Computed values

bare Cu(111) versus methylated amorphous SiO2 (a model of SiOCH), with 2.8 Si-CH3 and 1.4 OH per nm², initial uptake of Si2Cl6 with no inhibitor, precursor partial pressure 10 Pa
functional: transition-state theory on rev-vdW-DF2//r2SCAN+rVV10 (no better than guessing on published processes)
remark: this method missed its lab check on sticking probabilities; first steps on ideal surfaces, not a film's selectivity; one patch of a glass that a learned potential made; the limits are for a further step that takes 1 s or no time; the slab may have a lower form; this approach missed its lab check on selectivity; uptake on Cu(111) may be too low
lower limit of log10 of the uptake-rate ratio Cu(111)/SiOCH at 550 °C: 0.0
maximum log10 ratio of uptake rates, Cu(111) over SiOCH, at 550 °C (upper bound): 1.9